[MACE-MPA-0 (machine-learned potential)] ordered CuS0.75Se0.25 (space group No. 156): compression modulus = 71 GPa